formula, space group, theory, result
Cs3OBr, P63/mmc, HSE06, theoretical min. direct gap 3.01 eV; theoretical SOC-corrected band gap 3.00 eV
cubic BiY4Sb3, "Pm-3m, cubic", r2SCAN+rVV10, heat of formation -1.3 eV per atom
rhombohedral In2Sr2Ba3, "R-3m, rhombohedral", r2SCAN, DOS(E_F) 0.80 per eV per atom
La5AsS4, I4/mmm, r2SCAN+rVV10, "plasma energy ħω_p 4.63 eV; v_F,rms 6.86 ×10⁵ m/s; ρλ 16.6 ×10⁻¹⁶ Ω m²; lowest plasma frequency ω_p 4.34 eV; largest principal value of ω_p 4.77 eV; electrical resistivity times electron mean free path (ρ·λ) for transport along the best axis 15.1 ×10⁻¹⁶ Ω m²"
tetragonal Al3Ir2Co, "P4/mmm, tetragonal", r2SCAN, DOS at E_F with SOC 0.16 per eV per atom; cohesion energy calculated with SO coupling 5.56 eV per atom
monoclinic MnPO4, "C2/c, monoclinic", r2SCAN+U, d_NN(P–O) 1.52 Å; d_NN(Mn–O) 1.88 Å
RuOF, P42/m, r2SCAN, theoretical E_gap 0.3 eV
trigonal SnZnCaF6, "P312, trigonal", r2SCAN, energy above the ground-state hull 111 meV atom⁻¹; E_coh 4.32 eV per atom; ρ 4.09 g/cc; formation energy with SOC -2.968 eV per atom
HfCoRh4Zn2, P4/mmm, r2SCAN, volume 14 Å3/atom
BiNi2Te3, C2/m, r2SCAN+rVV10, "lightness (L*) 82; a* coordinate in CIELAB color space -1; CIELAB b* (+ yellow, − blue) 4; CIE 1976 a,b chroma 5"
orthorhombic IrCo2Y2B6, "Cmmm, orthorhombic", r2SCAN, Bader volume averaged over Y sites 12.6 Å^3; Bader volume averaged over Co sites 10.9 Å^3; Bader volume averaged over Ir sites 17.9 Å^3; Bader volume averaged over B sites 9.0 Å^3
V6GeAs, Pm-3, r2SCAN, V-3d N(E_F) per eV per V atom 1.19; Ge-4s N(E_F) per eV per Ge atom 0.009; Ge-4p N(E_F) per eV per Ge atom 0.11; As-4s N(E_F) per eV per As atom 0.007; As-4p N(E_F) per eV per As atom 0.060
lammerite (Cu3As2O8), "P21/c, monoclinic", r2SCAN shifted to the HSE06 gap, direct optical absorption onset E_onset at 1 μm⁻¹ 3.92 eV; theoretical energy difference ΔE (absorption onset minus band gap) 0.13 eV; direct optical absorption onset E_onset at 10 μm⁻¹ 3.97 eV; α_direct at λ = 589 nm 0.00 per μm; theoretical maximum power conversion efficiency of a 0.5 μm thick solar cell from direct absorption 0.1 %
rhombohedral UAc2NaSe6, "R3, rhombohedral", r2SCAN+rVV10, EFG tensor eigenvalue V_zz for Na 0.24 ×10²¹ V/m²; electric field gradient asymmetry η at the sodium nucleus 0.00; Na quadrupolar coupling magnitude 0.607 MHz; highest Na NQR frequency 0.304 MHz
Ba2Ag5Ga4, C2/m, r2SCAN, "lightness (L*) 81; a* coordinate in CIELAB color space -4; CIELAB b* (+ yellow, − blue) 2; CIE 1976 a,b chroma 4"
BaTmAgSe3, Cmcm, r2SCAN+rVV10, effective hole mass parallel to a 0.34 mₑ; hole effective mass along the c axis 0.94 mₑ; hole effective mass along b 1.2 mₑ
Y5Ir2Ge, I4/mcm, r2SCAN, Y-4d N(E_F) per eV per Y atom 0.98; Ir-5d N(E_F) per eV per Ir atom 0.36; Ge-4s N(E_F) per eV per Ge atom 0.011; Ge-4p N(E_F) per eV per Ge atom 0.43
monoclinic AuKI4, "P21/c, monoclinic", r2SCAN+rVV10, stiffness coefficient c44 7.7 GPa; stiffness coefficient c55 3.2 GPa; stiffness coefficient c66 6.3 GPa; stiffness coefficient c15 -0.5 GPa; stiffness coefficient c25 -2.6 GPa; stiffness coefficient c35 -0.3 GPa
triclinic TcLa6Br10, "P-1, triclinic", HSE06, theoretical min. direct gap 0.93 eV
rhombohedral Ni2Fe3SbP6O24, "R3, rhombohedral", r2SCAN+U, stiffness coefficient c11 250 GPa; stiffness coefficient c12 121 GPa; stiffness coefficient c13 90.9 GPa; stiffness coefficient c33 205 GPa; stiffness coefficient c44 53.6 GPa; stiffness coefficient c14 0.8 GPa
monoclinic As2O2Cl6, "P21/c, monoclinic", HSE06, theoretical min. direct gap 4.13 eV; theoretical SOC-corrected band gap 4.07 eV
orthorhombic MoMnTeO6, "P21212, orthorhombic", r2SCAN+U+rVV10 shifted to the HSE06 gap, long-wavelength index of refraction 2.18; ε_∞ 4.76; refractive index at 589 nm 2.27; birefringence in the long-wavelength limit 0.172; 589 nm birefringence 0.200; reciprocal dispersive power 18
hexagonal InNiSc, "P-62m, hexagonal", r2SCAN, interband contribution to ε_2 at 3 eV 14; interband contribution to ε_2 at 5 eV 5.9
hexagonal GaRhV, "P63/mmc, hexagonal", r2SCAN, V-3d N(E_F) per eV per V atom 1.17; Rh-4d N(E_F) per eV per Rh atom 0.40; Ga-4s N(E_F) per eV per Ga atom 0.012; Ga-4p N(E_F) per eV per Ga atom 0.10